Formula	Space group	Case	Functional	Remark	Result
ZrSiO4 (zirconium silicate)	I4_1/amd	lanthanum-vacancy pair (La_Zr–V_O), charge +2, spin 1/2, about C1 symmetry, nucleus: O with 1 Si at 1.64 Å and 2 Zr at 2.13 to 2.28 Å, 2.7 Å from the atom with the most spin	hybrid DFT (HSE06)	the defect's images may have set the spin's place	isotropic ¹⁷O hyperfine coupling a -5.22 MHz; axial ¹⁷O hyperfine coupling b (A∥ = a + 2b) -2.37 MHz; quadrupole coupling eQVzz/h of ¹⁷O 3.20 MHz; field-gradient asymmetry η 0.81; net spin on the atom (in its Voronoi cell) 0.012 electrons; net s spin on the atom (in its PAW sphere) 0.001 electrons
transfer of one hydrogen atom from (CH3)3CNH2* to the surface, leaving CH3C(CH2)(CH3)NH2*, on Ru(0001) initially covered with 1.9 Cp rings/nm²	-	in-plane cell area 1.59 nm²	rev-vdW-DF2	-	C-H distance in the transition state (breaking bond) 1.53 Å; magnitude of the transition state's imaginary frequency (rigid slab) 990 cm-1; net Bader charge on the adsorbate in the transition state -0.11 e; zero-point correction to the forward barrier -0.15 eV
MgO (magnesium oxide)	-	boron-gallium pair (B_Mg–Ga_Mg), charge 0, Cs symmetry, local vibrational mode: the 2nd highest of 3	PBEsol at r2SCAN's lattice	its lab check passed, but had no case like this	harmonic wavenumber 1043 cm-1
AlCl2I(ads) → AlClI(ads) + Cl(ads) on Al-terminated NiAl(100)	-	-	optB88-vdW//rev-vdW-DF2	this method puts whole depositions too far uphill	reaction energy (each species adsorbed separately) -0.03 eV